We ran HSE06 on Ba on Hf's site next to Nb on Hf's site in monoclinic HfO2 [P21/c] (charge -2, spin 1/2, about C1 symmetry, nucleus: Hf with 7 O at 2.05 to 2.25 Å, 3.49 Å from the atom with the most spin) (remark: hardly checked against measurements for such a metal; the isotropic part lacks core polarization) and found that its isotropic component of the ¹⁷⁷Hf hyperfine tensor is 7.29 MHz and its axial part (A∥ − A_iso)/2 of the ¹⁷⁷Hf hyperfine tensor is 0.30 MHz.